1. Zr₆RhTe₂ [P6̄2m], dilute limit of Pt doping: r2SCAN (remark: it replaces Rh; with a chemical potential of -2.0 eV for the replaced atom) ΔH_sol (elemental solute reference) -2.71 eV